DFT results

Task: estimate the rev-vdW-DF2 result for Hf(HN(CH3)2)N adsorbed on Hf/N-terminated HfN(100) (remark: the program warned about an electronic state).
Answer: shortest Hf–N bond length between adsorbate and surface 2.17 Å, shortest bond from adsorbate Hf to surface Hf 2.99 Å, shortest N–Hf bond length between adsorbate and surface 2.00 Å, r_max(Hf–N), adsorbate-internal bonds 2.38 Å and C–N bond length in the adsorbate 1.48 Å